First-principles data

crystal & symmetry & case & theory & remark & result \\
\hline
ZrTaSnSe$_4$S$_2$ & - & 2D slab & r²SCAN & - & density of states within about 0.4 eV of the Fermi energy 0.250 states/eV per atom \\
WMoGeSi3 & P21/m & - & PBEsol & - & density of states within about 0.4 eV of the Fermi energy 0.165 states/eV per atom \\
A15 V$_3$Si & - & - & PBEsol & - & density of states within about 0.4 eV of the Fermi energy 1.252 states/eV per atom \\
L12 MnPt3 & Pm-3m & neutral Pt-on-Mn antisite, 32-atom cell & PBE & - & density of states within about 0.4 eV of the Fermi energy 0.939 states/eV per atom; spin polarization around the Fermi energy 17.90 %; net μ$_{spin}$ per cell 29.95 Bohr magnetons; highest spin moment of any atom 3.833 Bohr magnetons \\
Se & Pm$\bar{3}$m & - & PBEsol & - & density of states within about 0.4 eV of the Fermi energy 0.504 states/eV per atom \\
ordered MnCoAl$_{0.5}$In$_{1.5}$ & Fmmm & - & PBEsol & - & density of states within about 0.4 eV of the Fermi energy 1.010 states/eV per atom; spin polarization around the Fermi energy -42.24 %; highest spin moment of any atom 3.095 Bohr magnetons \\
SrPb$_3$ & Pm$\bar{3}$m & - & r²SCAN & doubtful & density of states within about 0.4 eV of the Fermi energy 0.428 states/eV per atom \\
SnGe & P3m1 & neutral Ge vacancy (next to 3 Ge and 1 Sn), 32-atom cell & PBE & - & density of states within about 0.4 eV of the Fermi energy 0.276 states/eV per atom \\
ordered Zr$_{0.5}$Ti$_{0.5}$N & R$\bar{3}$m & - & PBE & - & density of states within about 0.4 eV of the Fermi energy 0.366 states/eV per atom \\
Fe$_3$Co$_3$PdPt$_2$Ni$_3$ & Pm & - & PBEsol & - & density of states within about 0.4 eV of the Fermi energy 1.064 states/eV per atom; spin polarization around the Fermi energy -44.61 %; highest spin moment of any atom 2.773 Bohr magnetons \\
YNiRh$_4$ & Cmmm & - & PBE & - & density of states within about 0.4 eV of the Fermi energy 1.338 states/eV per atom \\
ordered Sr$_{0.25}$Ca$_{0.75}$Si$_2$ & C222 & - & PBE & doubtful & density of states within about 0.4 eV of the Fermi energy 0.276 states/eV per atom \\
Hf3Zr2N5 & R-3m & neutral N vacancy (site 2 of 3), 30-atom cell & PBE & - & density of states within about 0.4 eV of the Fermi energy 0.338 states/eV per atom \\
NbSbI & P$\bar{6}$m2 & - & LDA+SOC & - & density of states within about 0.4 eV of the Fermi energy 0.674 states/eV per atom \\
ordered AgTiSi$_{0.5}$Ge$_{0.5}$ & Pmn2$_1$ & neutral Si$_{Ag}$ (next to 2 Ag, 3 Ge, 1 Si and 6 Ti), 24-atom cell & PBEsol & - & density of states within about 0.4 eV of the Fermi energy 0.633 states/eV per atom \\
Ti$_3$Fe$_5$ & Im$\bar{3}$m & Co$_{Ti}$, 16.7% Co & PBEsol & - & density of states within about 0.4 eV of the Fermi energy 0.689 states/eV per atom; spin polarization around the Fermi energy -13.07 %; net μ$_{spin}$ per cell 15.31 Bohr magnetons; highest spin moment of any atom 2.434 Bohr magnetons \\